Calculations on Hf₂Pt₂GaBi (Cm, no. 8) with r2SCAN meta-GGA yield an E − E(I4̄2d ordering) of -8.362 meV per atom.

With SCAN, we obtain for CuAsN2 (Fdd2) (I-4 order) (remark: doubtful: it includes the strain energy of another functional's geometry) an E − E(I4̄2d ordering) of -0.003 meV per atom.

Calculations on CdSiAs₂ (Pmn2₁, no. 31) with PET-OMat-S (machine-learned potential) yield an E − E(I4̄2d ordering) of 75.11 meV per atom.

With HSE06 hybrid DFT, we obtain for Ta₂Co₂AlAs (Pmm2, no. 25) an E − E(I4̄2d ordering) of 4.245 meV per atom.

Calculations on ordered Mg₀.₅Zn₀.₅Se (Pmn2₁, no. 31) with r2SCAN meta-GGA yield an E − E(I4̄2d ordering) of -0.124 meV per atom.

Calculations on CuAu-ordered AgInSe₂ (P4̄m2, no. 115) with HSE06 hybrid DFT (remark: doubtful: it includes the strain energy of another functional's geometry) yield an E − E(I4̄2d ordering) of 11.73 meV per atom.

Calculations on CuAlSe2 (R3m) with r2SCAN meta-GGA yield an E − E(I4̄2d ordering) of 100.0 meV per atom.

With DFT-LDA, we obtain for MgHgTe2 (Pmn21) an E − E(I4̄2d ordering) of -4.205 meV per atom.